{"compound": "cubic MgO (magnesium oxide)", "space_group": "Fm3̄m, no. 225", "system": "germanium-on-magnesium substitution (GeMg), charge +1, spin 1/2, about Oh symmetry, nucleus: Mg with 6 O at 2.07 to 2.15 Å, 4.24 Å from the atom with the most spin, mean of 6 alike", "method": "DD-PBE0 on HSE06 geometries", "remark": "this charge is never the stable one", "quadrupole coupling eQVzz/h of ²⁵Mg [MHz]": 1.92, "net spin on the atom (in its Voronoi cell) [electrons]": 0.008}
{"compound": "2H-aluminum nitride", "system": "magnesium–hydrogen complex (Mg_Al–Hᵢ), charge -1, spin 1/2, about Cs symmetry, nucleus: Mg with 4 N at 2.02 to 2.05 Å, part of the defect, 2.32 Å from the atom with the most spin", "method": "HSE06", "remark": "this charge is never the stable one", "quadrupole coupling eQVzz/h of ²⁵Mg [MHz]": 2.31, "field-gradient asymmetry η": 0.41, "net spin on the atom (in its Voronoi cell) [electrons]": -0.002, "net p spin on the atom (in its PAW sphere) [electrons]": -0.001}